Simulation summary

compound	case	method	remark	Zr 3d binding-energy shift from gaseous ZrF4 (Fermi-level reference for the solid, vacuum-level reference for the gas) [eV]
o-phase Hf0.5Zr0.5O2 MIM stack with TiN(111) as both electrodes	Zr atom (bonded to 4 O at 2.08 to 2.35 Å and 1 Ti at 3.72 Å; 1.9 Å from the defect's centre; 2.8 Å into the orthorhombic Hf0.5Zr0.5O2 from the electrode's outer plane that the polarization points towards) at an O vacancy (4.4 Å into the orthorhombic Hf0.5Zr0.5O2 from the electrode's outer plane that the polarization points towards) in a stack	r2SCAN ΔSCF	atoms' shifts narrowly missed their lab check; one small model of the interface; the stack's own moments are left out; a final state screened by an electron from the metal, up to 1 eV under the poorly screened one; the oxide's binding energies are probably too high	-10.51
orthorhombic Hf0.5Zr0.5O2 capacitor with W(001) electrodes and 6.0 excess oxygen atoms per nm²	Zr atom (bonded to 6 O at 2.03 to 2.24 Å; 3.5 Å from the defect's centre; 3.2 Å into the orthorhombic Hf0.5Zr0.5O2 from the electrode's outer plane that the polarization points towards) at N on O's site (in the electrode's outer plane that the polarization points towards) in a stack	PBEsol ΔSCF on r2SCAN geometries	atoms' shifts narrowly missed their lab check; one small model of the interface; the stack has a lower, rebuilt form; includes a wider rearrangement of the stack; atoms move off their sites; a final state screened by an electron from the metal, up to 1 eV under the poorly screened one; the oxide's binding energies are probably too high	-9.24